Computed values

Within r2SCAN+U, monoclinic Ge1 O5 Rb1 U1 (space group C2/c) is found to have an enthalpy of formation of -2.67 eV per atom.
monoclinic C$_{15}$H$_{11}$N$_{3}$O$_{3}$ (space group Cc) was studied in r2SCAN+rVV10, where its enthalpy of formation equals -0.04 eV per atom.
Within r2SCAN, rhombohedral Ga17 In2 (space group R$\bar{3}$m) is found to have an enthalpy of formation of 0.13 eV per atom.
Within r2SCAN, CaMgS2 (space group R-3m) is found to have an enthalpy of formation of -2.04 eV per atom.
Within r2SCAN, tetragonal Pt12 V1 Zr3 (space group P4/mmm) is found to have an enthalpy of formation of -0.95 eV per atom.
monoclinic Cu1 O8 P2 Ra2 (space group C2/m) was studied in r2SCAN+U, where its enthalpy of formation equals -2.72 eV per atom.
Within r2SCAN, Ca2YNi9 (space group R-3m) is found to have an enthalpy of formation of -0.21 eV per atom.
monoclinic Co1 Na1 Se3 Ti1 (space group P2$_{1}$/m) was studied in r2SCAN, where its enthalpy of formation equals -1.05 eV per atom.
Within r2SCAN, BaRhIrGa2 (space group I-4m2) is found to have an enthalpy of formation of -0.65 eV per atom.
Within r2SCAN, AlTa4Se8 (space group F-43m) is found to have an enthalpy of formation of -0.93 eV per atom.
rhombohedral Al2 Ga2 Rh3 (space group R$\bar{3}$m) was studied in r2SCAN, where its enthalpy of formation equals -0.83 eV per atom.
Within r2SCAN, orthorhombic Cr1 Ge1 N1 O1 (space group Pmc2$_{1}$) is found to have an enthalpy of formation of -0.64 eV per atom.
orthorhombic Cu2 Pd3 Sn1 (space group Cmmm) was studied in r2SCAN, where its enthalpy of formation equals -0.29 eV per atom.
orthorhombic Ce1 Np1 O8 Y2 (space group Pmmm) was studied in r2SCAN+U, where its enthalpy of formation equals -3.59 eV per atom.
rhombohedral Cs2 F12 Pu3 Rb1 (space group R$\bar{3}$m) was studied in r2SCAN, where its enthalpy of formation equals -3.65 eV per atom.
Within r2SCAN, monoclinic In1 Nb4 Ta1 (space group C2/m) is found to have an enthalpy of formation of 0.01 eV per atom.